Simulation summary

Formula; Symmetry; System; Method; Result
2H-moly disulfide; P6₃/mmc, #194; Agᵢ center; r2SCAN+rVV10; d_min(Ag–S), q = +1 2.52 Å
zinc-blende cadmium monosulfide; F4̄3m, #216; Ag_Cd center; DD-RSH-CAM; "d_min(Ag–S), q = +1 2.43 Å; magnitude of the Ag displacement from its lattice site for defect charge +1 0.90 Å; d_min(Ag–S), q = 0 2.51 Å; magnitude of the Ag displacement from its lattice site for defect charge 0 0.02 Å; d_min(Ag–S), q = -1 2.55 Å; magnitude of the Ag displacement from its lattice site for defect charge -1 0.02 Å"